First-principles data

monoclinic Cr$_2$ZnO$_2$Se$_2$ (space group Cm, No. 8), FM state
functional: r2SCAN meta-GGA
net magnetic moment: 0.9 μB per atom